DFT results

Compound & Symmetry & System & Method & Electron band mass [m₀] & observed \\
\hline
orthorhombic antimony(III) selenide & - & strained +1.5% in shear between [001] and [010] & r2SCAN+D3(BJ) & 0.36 & unstrained Sb2Se3 (Pnma): electron mass 2.2 m_e \\
Cu$_2$AlBSe$_4$ & Ama2 & - & TASK & 0.42 & - \\